Simulation summary

formula	symmetry	system	functional	remark	result
HfZn3Ga3	R-3m	-	HSE06	-	computed band gap 0.00 eV
Ca3Mg8La	R3m	-	PBEsol	-	density of states within about 0.4 eV of the Fermi level 0.752 states/eV per atom
wolframite-type GaTaO4	-	-	SevenNet-l3i5 (machine-learned potential)	-	energy of formation -2.41 eV per atom
TiV4Cr intermetallic	C2/m	(010)-oriented surface, d_slab = 8.3 Å	PBEsol	-	density of states within about 0.2 eV of the Fermi level 1.364 states/eV per atom
calcium bismuth oxide (Ca2Bi2O7)	Imma	As_Bi (site 1 of 2), 1 out of 8	LDA	doubtful: it includes the strain energy of another functional's geometry	substitution energy -1.73 eV
CdHgS2	P-4m2	(100) surface, 6.2 Å film	HISS	-	computed band gap 2.48 eV
Zr2V3Ir intermetallic	P6_3/mmc	(10-10)-oriented surface, d_slab = 4.4 Å	r2SCAN	-	density of states within about 0.2 eV of the Fermi level 1.312 states/eV per atom
Cd2Zn3SSe4	C2	-	HSE06	-	computed smallest direct gap 2.038 eV
BaRh2In	R-3m	(10-10) surface, 5.3 Å film	r²SCAN+SOC	-	density of states within about 0.2 eV of the Fermi level 0.689 states/eV per atom
tin germanide (SnGe5)	P6_3mc	Bi_Ge (site 4 of 5), 1 out of 40	LDA	doubtful	net spin moment of the cell 0.000 μB; largest spin moment on one atom 0.000 μB
zirconium nickel silicide (ZrNi2Si2)	I4/mmm	Co_Ni, 1 out of 10	MACE-MPA-0 (machine-learned potential)	-	substitution energy 0.07 eV
cadmium zinc telluride (Cd2ZnTe3)	Pm	v_Te^0 (site 4 of 6), 24-atom supercell	evGW0@r²SCAN	-	computed widest gap near the Fermi level 1.498 eV; computed gap between filled and empty levels 1.498 eV
Cs2RbScF6	Fm-3m	-	HSE06	-	energy of formation -3.44 eV per atom
Au3Sn2Bi intermetallic	P2_1/m	(010)-oriented surface, d_slab = 8.4 Å	LDA	-	density of states within about 0.2 eV of the Fermi level 0.413 states/eV per atom
Pt4Cu3 intermetallic	I4/mmm	-	MEAM (force field)	without LO-TO splitting	top optical phonon 201 cm⁻¹
TaN	P-62m	K substituting for Ta (6-fold site), 1 in 18	r²SCAN+rVV10+SOC	-	density of states within about 0.4 eV of the Fermi level 0.178 states/eV per atom